Calculated properties

When Sr(SH)Cl in C2/m is calculated with r2SCAN+rVV10, the distance to the convex hull is 72 meV/atom, the cohesive energy (E_coh) is 3.89 eV/atom and the crystal density is 2.53 g/cc.

When an O substitutional on F (O_F) in PtF4 in No. 43 (Wyck. 16b, frac. coords. 0.12 0.09 0.26) is calculated with r2SCAN with HSE06 band edges, the FWHM at 300 K of the luminescence from hole capture by a centre of charge -1 is 0.29 eV.

When ZnPtF6 (11-26) in No. 148 (outermost layer 2 F (out of 3 F), subsurface F (out of 3 F) and ZnPt, from the bulk band edges) is calculated with HSE06, the ionization potential (IP) is 10.56 eV.

We ran r2SCAN with HSE06 band edges on interstitial Zr in Ba2Zr7O16 in R-3 (remark: further charges may be stable) and found that its E_ZPL (hole capture, initial charge +3) is 3.71 eV, its E_rel (h⁺ capture at q = +3) is 0.93 eV, its average phonon energy for hole capture in charge state +3 is 72 meV, its Huang–Rhys factor S (lower bound, hole capture, q = +3) is 12.9, its classical activation barrier to radiationless hole capture at a centre of charge +3 is 2.08 eV and its PL band maximum ħω_max for radiative capture of a VBM hole in charge state +3 is 2.78 eV.

When Ba2Au3 (0 1 0) in No. 63 (outermost layer Ba, subsurface Au) is calculated with r²SCAN, the workfunction is 2.11 eV.

We ran r²SCAN on arsenopyrite-type RhSb2 (0 1 0) (outermost layer Sb, subsurface Rh) and found that its direction-averaged surface stress (tensile positive) is -0.1 N/m.

When C on O's site next to interstitial Na in alpha-quartz SiO2 in P3221 is calculated with PBE0 (remark: C_O–Na_i(+2) may not be converged; C_O–Na_i(+1) is lower with its parts further apart), the (+2/+1) thermodynamic transition level above the valence band edge is 1.87 eV.

When YSe2 (1 0 0) in No. 14 (outermost layer Se, subsurface Y) is calculated with r²SCAN, the surface energy γ is 0.54 J m⁻².

We ran r2SCAN with HSE06 band edges on a Sb substitutional on Ge (Sb_Ge) in BeCdGe2P4 in No. 82 (Wyck. 2b, frac. coords. 0 0 0.5) and found that its FWHM at 300 K of the luminescence from hole capture by a centre of charge 0 is 0.29 eV.

When the H interstitial (H_i) in Y3ONS2 in No. 12 is calculated with r2SCAN with HSE06 band edges, the (+1/-1) thermodynamic transition level above the valence band edge is 2.33 eV and the (+1/-1) thermodynamic transition level below the conduction band edge is 0.90 eV.

We ran r²SCAN on MnCoAs (0 0 1) in No. 62 (outermost layer Mn, subsurface As) and found that its out-of-plane displacement of outer manganese atoms (positive away from the slab centre) is -0.11 Å.

We ran r²SCAN on K2(OH)Br (1 0 0) in No. 11 (outermost layer O, subsurface 2 K) and found that its energy of occupied surface states above the valence band maximum is 0.17 eV and its direction-averaged surface stress (tensile positive) is 0.4 N/m.

When BaZn2Si2O7 (1 1 0) in No. 63 (outermost layer 2 O, subsurface Si, from the bulk band edges) is calculated with r²SCAN, the electron affinity (EA) is 3.09 eV.

When the H interstitial (H_i) in zinc-blende AlAs is calculated with r²SCAN, the (+1/-1) thermodynamic transition level above the valence band edge is 0.81 eV.

When Cd3Tl2Sb3 (1 0 0) in No. 12 (outermost layer TlSb, subsurface Tl) is calculated with r2SCAN+rVV10, the out-of-plane displacement of outer thallium atoms (positive away from the slab centre) is 0.15 Å and the out-of-plane displacement of outer antimony atoms (positive away from the slab centre) is 0.30 Å.

When a neutral Co vacancy in Co6GaAl5 in Cmmm (site 4k at 0 0 0.25, Co-rich) is calculated with r²SCAN, the formation enthalpy is 1.05 eV.